Calculated properties

hybrid DFT (HSE06) gives the Li-N pair (Liᵢ–N(O)) in ZnO (ground-state structure at each charge state q) (remark: not checked against measurements) an ε(+1/0) − E_VBM at ΔV/V = -1.5% (hydrostatic) of 0.812 eV, an ε(+1/0) − E_VBM at ΔV/V = +1.5% (hydrostatic) of 0.859 eV, a defect level E(+1/0) − Ev, (001) biaxial strain of -2% of 0.787 eV, a defect level E(+1/0) − Ev, (001) biaxial strain of +2% of 0.972 eV, a defect level E(+1/0) − Ev in the most stable orientation, uniaxially stressed along [100] to -1% strain of 0.796 eV and a defect level E(+1/0) − Ev in the most stable orientation, uniaxially stressed along [100] to +1% strain of 0.836 eV.
hybrid DFT (HSE06) predicts that the Zn-N pair (Zn(Al)–N(O)) in α-Al₂O₃ (ground-state structure at each charge state q) (remark: the supercell may bias an open shell's anisotropy; not checked against measurements) has an ε(0/-1) − E_VBM at ΔV/V = -1.5% (hydrostatic) of 2.046 eV, an ε(0/-1) − E_VBM at ΔV/V = +1.5% (hydrostatic) of 2.043 eV, a defect level E(0/-1) − Ev, (001) biaxial strain of -2% of 2.059 eV, a defect level E(0/-1) − Ev, (001) biaxial strain of +2% of 1.848 eV, a defect level E(0/-1) − Ev in the most stable orientation, uniaxially stressed along [100] to -1% strain of 2.057 eV and a defect level E(0/-1) − Ev in the most stable orientation, uniaxially stressed along [100] to +1% strain of 2.029 eV.
hybrid DFT (HSE06) predicts that Sc on Hf's site next to W on Hf's site in monoclinic HfO2 (P21/c) (in its lowest form at each charge) (remark: the supercell may bias an open shell's anisotropy; not checked against measurements) has an ε(+1/0) − E_VBM at ΔV/V = -1.5% (hydrostatic) of 3.074 eV, an ε(+1/0) − E_VBM at ΔV/V = +1.5% (hydrostatic) of 3.041 eV, a defect level E(+1/0) − Ev, (001) biaxial strain of -2% of 3.171 eV, a defect level E(+1/0) − Ev, (001) biaxial strain of +2% of 3.013 eV, a (+1/0) charge transition level above the VBM at -1% strain under uniaxial stress along [100] of 3.081 eV and a (+1/0) charge transition level above the VBM at +1% strain under uniaxial stress along [100] of 3.010 eV.
hybrid DFT (HSE06) predicts that the Mg-B pair (Mg(Si)–B(Si)) in 4H-SiC (ground-state structure at each charge state q) (remark: the spin is unsure; not checked against measurements) has an ε(0/-1) − E_VBM at ΔV/V = -1.5% (hydrostatic) of 0.672 eV, an ε(0/-1) − E_VBM at ΔV/V = +1.5% (hydrostatic) of 0.666 eV, a defect level E(0/-1) − Ev, (001) biaxial strain of -2% of 0.503 eV, a defect level E(0/-1) − Ev, (001) biaxial strain of +2% of 0.631 eV, a defect level E(0/-1) − Ev in the most stable orientation, uniaxially stressed along [100] to -1% strain of 0.584 eV and a defect level E(0/-1) − Ev in the most stable orientation, uniaxially stressed along [100] to +1% strain of 0.649 eV.